Simulation summary

K6O2BrI (P4/mmm, no. 123) by SevenNet-0 (machine-learned potential) => volume 30.2 Å³ per atom